DFT results

According to HSE06, Y2InS (R-3m) has a calculated bandgap energy of 0.00 eV.